(101) surface of α-cristobalite SiO2 with a single-silanol density of 4.9 nm⁻², surface O atom (bonded to Si, and to O of the adsorbate; 2.3 Å below the adsorbate-free surface's top heavy atom) beside adsorbed atomic O, coverage 0.61 per nm² / PBEsol ΔSCF on r2SCAN+rVV10 geometries (remark: its lab check passed, but had no case like this; at best metastable, as a reacted form is lower; a bond of the surface opens; less sure, as electrons probably drifted into a level that the hole pulls down) / core-level O 1s binding energy (from the vacuum level of the adsorbate-free surface, calibrated to one measured line): 539.01 eV / core-level O 1s binding-energy shift (relative to the substrate's own line): 1.07 eV
hydroxylated monoclinic HfO2(-111), with 2.3 terminal OH and 2.3 bridging OH per nm², surface O atom (bonded to H and 2 Hf; donating an H bond to O; 0.6 Å below the surface's top heavy atom; one of 3 alike) / r2SCAN ΔSCF on r2SCAN+rVV10 geometries (remark: its lab check passed, but had no case like this) / core-level O 1s binding energy (from the vacuum level, calibrated to one measured line): 536.22 eV / core-level O 1s binding-energy shift (relative to the substrate's own line): 1.02 eV / initial-state part of the O 1s shift (relative to the substrate's own line): 0.13 eV / final-state (screening) part of the O 1s shift (relative to the substrate's own line): 0.89 eV